DFT results

| formula | symmetry | functional | remark | energy of mixing from CsRb2InBr4 and CsRb2InCl4 in the P2/m structure [meV/atom] |
|---|---|---|---|---|
| CsRb₂InBrCl₃ | Pm | r2SCAN+rVV10 | doubtful: the cell and its end members may not have kept one structure | 5.074 |